Computed values

crystal & symmetry & theory & theoretical band gap [eV] \\
\hline
Ru3PtNi2 & Pmma & HSEsol & 0.00 \\